Calculated properties

| Crystal | System | Theory | Remark | Binding energy (positive if bound) for E_F at the VBM [eV] |
|---|---|---|---|---|
| ZnO | S_O–Vac_Zn complex | hybrid DFT (HSE06) | S_O–v_Zn(+4) can rearrange into a lower defect; S_O–v_Zn(+4) may not be converged; S_O–v_Zn can rearrange into a lower defect; the host may rearrange around S_O(+2) | 5.70 |